Simulation summary

low-density non-crystalline InGaZnO4 (mass density 5.53 g/cm³), Ga atom (bonded to 4 O; 2.91 Å from the defect) at an O vacancy (charge +2; the missing O was bonded to 2 In and 1 Ga; nearest metals In at 2.4 Å, In at 2.5 Å, Ga at 2.9 Å, Ga at 3.0 Å and Zn at 3.1 Å); LAK on r2SCAN geometries (remark: such values missed their lab check; a learned potential made the glass); quadrupole coupling C_Q of ⁷¹Ga: 14.0 MHz
substitutional W at the Al site 2.1 Å below the Al/Ru-terminated RuAl(110) surface; rev-vdW-DF2 (remark: this method missed its lab check on pure metals); substitution energy (W taken from solid W, Al returned to solid Al): 0.28 eV; segregation energy (from the like site 4.2 Å deep, negative if this site is favored): -0.02 eV
titanium (space group #194), glide on (10-10) with slip vector 1/3[-12-10], under 3% compressive strain along the plane's normal, counting the work against that constant stress; RPBE on r2SCAN geometries (remark: not checked against measurements); unstable stacking fault energy (also relaxed sideways): 376 mJ/m²
the reaction N2* → 2 N* on Mo(321); optB88-vdW//rev-vdW-DF2 (remark: not checked against measurements); reaction energy (each species adsorbed separately): -1.53 eV
an isolated pair of neutral O and Pd atoms, lowest electronic state found, relative to the separate atoms; scalar-relativistic Hartree-Fock (remark: not checked against measurements); interaction energy (0.2 Å apart): 7003.3 eV; interaction energy (0.25 Å apart): 4354.2 eV; interaction energy (0.3 Å apart): 2836.1 eV; interaction energy (0.35 Å apart): 1934.6 eV; interaction energy (0.4 Å apart): 1375.4 eV; interaction energy (0.45 Å apart): 1006.5 eV
bare Ru(0001), S atom (bonded to H and C, and to 2 Ru of the surface) of intact adsorbed EtSH, coverage 0.99 per nm²; r2SCAN ΔSCF on r2SCAN+rVV10 geometries (remark: its lab check passed, but had no case like this; at best metastable, as a reacted form is lower); core-level S 2p3/2 binding energy (from the Fermi level, calibrated to one measured line): 164.06 eV
Cl-segregated Cu(111)/wz-AlN(000-1) coincidence interface, N-terminated, one solute atom per 0.72 nm², matched at 13:9 surface cells, rotated by 13.9°, AlN strained by -2.2% and -2.2%; RPBE (remark: the same calculation in r2SCAN missed its lab check; an idealized interface, with no sites tried inside the AlN; the fracture surfaces are metastable; the conductor would break within itself first); Rice-Wang change in the work of separation per solute atom (negative if embrittling) (solute on the Cu fracture surface): -2.57 eV
gaseous MoO(Me-amd), name: (N,N'-dimethylacetamidinato)oxomolybdenum; ωB97M-V without VV10//ωB97X-D3(BJ) (remark: not checked against measurements); mean static electronic polarizability: 17.0 Å³
gas-phase reaction SnCp2 + H2O → SnCp(OH) + CpH; ωB97M(2)//PBE0-D3(BJ) (remark: not checked against measurements; the barrier from the reactants' complex may be much higher); activation enthalpy at 298 K (one step, from separated reactants): 52.0 kJ/mol
adsorbate-free (111) surface of CoSi2 with Si/Co/Si as its top three atomic layers, C atom (in C8H24N4Ta; bonded to 3 H and N; one of 8 alike) of reacted Ta(NMe2)5 (split into C8H24N4Ta (on Co and Si) and C2H6N (on Si)), coverage 0.91 per nm²; PBEsol ΔSCF on r2SCAN+rVV10 geometries (remark: its lab check passed, but had no case like this; other products may be lower); core-level C 1s binding energy (from the Fermi level, calibrated to one measured line): 285.34 eV
aqueous species MnF2(OH)(H2O)3⁻, octahedral, sextet; B3LYP-D4/C-PCM with 12 explicit outer waters; mean bond length from Mn to F: 2.102 Å; mean bond length from Mn to hydroxide: 2.143 Å; mean bond length from Mn to water: 2.302 Å; number of hydrogen bonds donated to the outer waters: 4; number of hydrogen bonds accepted from the outer waters: 7
Nb + W system (two neutral atoms in free space), lowest electronic state found; scalar-relativistic r2SCAN; highest occupied orbital energy (0.8 Å apart): -2.45 eV; highest occupied orbital energy (0.9 Å apart): -2.72 eV; highest occupied orbital energy (1 Å apart): -2.82 eV; highest occupied orbital energy (1.1 Å apart): -2.87 eV; highest occupied orbital energy (1.2 Å apart): -2.95 eV; highest occupied orbital energy (1.3 Å apart): -3.09 eV